According to rev-vdW-DF2, solid Ru(C16H20) (C16H20 has SMILES CC(C)(c1ccc[cH-]1)C(C)(C)c1ccc[cH-]1) (molecular crystal, space group P21/c, 12 formula units per primitive cell) (remark: this method missed its lab check on differences between like compounds; this functional's sublimation energies depend on the pseudopotentials) has a static sublimation energy (no vibrations) of 110.8 kJ/mol, a sublimation enthalpy at 298 K (estimated as the static energy minus 2RT) of 105.9 kJ/mol, an energy to separate the crystal into unrelaxed molecules of 112.2 kJ/mol and an energy change of a free molecule on relaxing from its shape in the crystal of -1.4 kJ/mol.

According to r2SCAN+rVV10//rev-vdW-DF2, the sublimation 1/2 Fe2(iPr-amd)4(s) → FeC16H34N4(g) (molecular crystal, space group C2/c, 2 formula units per primitive cell) (remark: the same calculation in rev-vdW-DF2 missed its lab check on differences between like compounds) has a static sublimation energy (no vibrations) of 157.8 kJ/mol and a sublimation enthalpy at 298 K (estimated as the static energy minus 2RT) of 152.8 kJ/mol.

According to r2SCAN+rVV10//rev-vdW-DF2, solid Sr(C12H26O6)(hfac)2 (C12H26O6 has SMILES COCCOCCOCCOCCOCCOC) (molecular crystal, space group C2/c, 4 formula units per primitive cell, hypothetical packing copied from the Ba analogue) (remark: the same calculation in rev-vdW-DF2 missed its lab check on differences between like compounds) has a static sublimation energy (no vibrations) of 171.7 kJ/mol and a sublimation enthalpy at 298 K (estimated as the static energy minus 2RT) of 166.7 kJ/mol.

According to PBE0-D4//rev-vdW-DF2, solid Pd(C8H12NO4)2 (C8H12NO4 has SMILES CCC(=N)C(C(=O)OC)=C([O-])OC) (molecular crystal, space group P21/c, 4 formula units per primitive cell) (remark: the same calculation in rev-vdW-DF2 missed its lab check on differences between like compounds) has a static sublimation energy (no vibrations) of 178.9 kJ/mol, a sublimation enthalpy at 298 K (estimated as the static energy minus 2RT) of 174.0 kJ/mol and a D4 dispersion part of the static sublimation energy of 167.1 kJ/mol.

According to PBE0-D4//rev-vdW-DF2, solid Cr(C13H16)(CO)3 (C13H16 has SMILES C1=CC(Cc2ccccc2)CCC1) (molecular crystal, space group P21/c, 4 formula units per primitive cell) (remark: the same calculation in rev-vdW-DF2 missed its lab check on differences between like compounds) has a static sublimation energy (no vibrations) of 124.1 kJ/mol, a sublimation enthalpy at 298 K (estimated as the static energy minus 2RT) of 119.1 kJ/mol and a D4 dispersion part of the static sublimation energy of 122.1 kJ/mol.

At the PBE0-D4//rev-vdW-DF2 level, the sublimation Ce2(OtBu)8(s) → Ce2(OtBu)8(g) (molecular crystal, space group P21/c, 2 formula units per primitive cell) (remark: the same calculation in rev-vdW-DF2 missed its lab check on differences between like compounds) shows a static sublimation energy (no vibrations) of 138.1 kJ/mol, a sublimation enthalpy at 298 K of 135.5 kJ/mol and a D4 dispersion part of the static sublimation energy of 163.0 kJ/mol.

At the PBE0-D4//rev-vdW-DF2 level, solid La(C12H19N2)3 (C12H19N2 has SMILES CC(C)N=C(C#CC1CC1)[N-]C(C)C) (molecular crystal, space group P-1, 2 formula units per primitive cell, hypothetical packing copied from the Ho analogue, an ordered model of a disordered crystal) (remark: the same calculation in rev-vdW-DF2 missed its lab check on differences between like compounds) shows a static sublimation energy (no vibrations) of 168.9 kJ/mol, a sublimation enthalpy at 298 K (estimated as the static energy minus 2RT) of 163.9 kJ/mol and a D4 dispersion part of the static sublimation energy of 196.4 kJ/mol.

At the r2SCAN-D4//rev-vdW-DF2 level, solid Lu(C13H28N3)(C5H5)2 (C13H28N3 has SMILES CC(C)N=C([N-]C(C)C)N(C(C)C)C(C)C) (molecular crystal, space group P21/c, 4 formula units per primitive cell, hypothetical packing copied from the Y analogue) (remark: the same calculation in rev-vdW-DF2 missed its lab check on differences between like compounds) shows a static sublimation energy (no vibrations) of 123.1 kJ/mol, a sublimation enthalpy at 298 K (estimated as the static energy minus 2RT) of 118.2 kJ/mol and a D4 dispersion part of the static sublimation energy of 84.8 kJ/mol.

According to PBE0-D4//rev-vdW-DF2, the sublimation 1/2 In2(tBu)4(C2H6NO)2(s) → InC10H24NO(g) (C2H6NO has SMILES CN(C)[O-]) (molecular crystal, space group P-1, 2 formula units per primitive cell, hypothetical packing copied from the Ga analogue) (remark: the same calculation in rev-vdW-DF2 missed its lab check on differences between like compounds; the real compound may be bridged, and far less volatile) has a static sublimation energy (no vibrations) of 142.0 kJ/mol and a sublimation enthalpy at 298 K (estimated as the static energy minus 2RT) of 137.0 kJ/mol.

According to PBE0-D4//rev-vdW-DF2, solid Y(C17H29)2(BH4) (C17H29 has SMILES CC(C)(C)c1cc(C(C)(C)C)[c-](C(C)(C)C)c1) (molecular crystal, space group C2/c, 2 formula units per primitive cell, hypothetical packing copied from the Tm analogue) (remark: the same calculation in rev-vdW-DF2 missed its lab check on differences between like compounds) has a static sublimation energy (no vibrations) of 129.4 kJ/mol, a sublimation enthalpy at 298 K (estimated as the static energy minus 2RT) of 124.4 kJ/mol and a D4 dispersion part of the static sublimation energy of 158.8 kJ/mol.

At the r2SCAN+rVV10//rev-vdW-DF2 level, the sublimation Zn2(C6H14O2PSe2)4(s) → Zn2(C6H14O2PSe2)4(g) (C6H14O2PSe2 has SMILES CC(C)OP(=[Se])([Se-])OC(C)C) (molecular crystal, space group C2/c, 2 formula units per primitive cell) (remark: the same calculation in rev-vdW-DF2 missed its lab check on differences between like compounds) shows a static sublimation energy (no vibrations) of 232.2 kJ/mol and a sublimation enthalpy at 298 K (estimated as the static energy minus 2RT) of 227.3 kJ/mol.

According to PBE0-D4//rev-vdW-DF2, solid C6H17BClN (SMILES CC[N+]([BH2-]Cl)(CC)CC) (molecular crystal, space group P21, 2 formula units per primitive cell) (remark: the same calculation in rev-vdW-DF2 missed its lab check on differences between like compounds) has a static sublimation energy (no vibrations) of 87.7 kJ/mol, a sublimation enthalpy at 298 K of 82.6 kJ/mol and a D4 dispersion part of the static sublimation energy of 73.6 kJ/mol.

According to r2SCAN-D4//rev-vdW-DF2, solid Gd(C10H10F7O2)3(bipy) (C10H10F7O2 has SMILES CC(C)(C)C(=O)C=C([O-])C(F)(F)C(F)(F)C(F)(F)F) (molecular crystal, space group P21/c, 4 formula units per primitive cell, hypothetical packing copied from the Dy analogue) (remark: the same calculation in rev-vdW-DF2 missed its lab check on differences between like compounds) has a static sublimation energy (no vibrations) of 177.7 kJ/mol, a sublimation enthalpy at 298 K (estimated as the static energy minus 2RT) of 172.7 kJ/mol and a D4 dispersion part of the static sublimation energy of 118.6 kJ/mol.

At the r2SCAN-D4//rev-vdW-DF2 level, solid Bi(C10H21O)3 (C10H21O has SMILES CC(C)C([O-])(C(C)C)C(C)C) (molecular crystal, space group P21/c, 4 formula units per primitive cell) (remark: the same calculation in rev-vdW-DF2 missed its lab check on differences between like compounds) shows a static sublimation energy (no vibrations) of 145.9 kJ/mol, a sublimation enthalpy at 298 K (estimated as the static energy minus 2RT) of 140.9 kJ/mol and a D4 dispersion part of the static sublimation energy of 107.0 kJ/mol.

According to r2SCAN-D4//rev-vdW-DF2, the sublimation 1/2 Zn2(C9H20N3)2(hmds)2(s) → ZnC15H38N4Si2(g) (C9H20N3 has SMILES CCN(CC)C(=[N-])N(CC)CC) (molecular crystal, space group P-1, 2 formula units per primitive cell) (remark: the same calculation in rev-vdW-DF2 missed its lab check on differences between like compounds) has a static sublimation energy (no vibrations) of 180.0 kJ/mol and a sublimation enthalpy at 298 K (estimated as the static energy minus 2RT) of 175.0 kJ/mol.

According to rev-vdW-DF2, solid Sr(diglyme)(C2H12B2N)2 (C2H12B2N has SMILES [BH3-][N+]([BH3-])(C)C) (molecular crystal, space group Pnma, 4 formula units per primitive cell, hypothetical packing copied from the Ca analogue) (remark: this method missed its lab check on differences between like compounds; this functional's sublimation energies depend on the pseudopotentials) has a static sublimation energy (no vibrations) of 151.3 kJ/mol, a sublimation enthalpy at 298 K (estimated as the static energy minus 2RT) of 146.4 kJ/mol, an energy to separate the crystal into unrelaxed molecules of 160.0 kJ/mol and an energy change of a free molecule on relaxing from its shape in the crystal of -8.7 kJ/mol.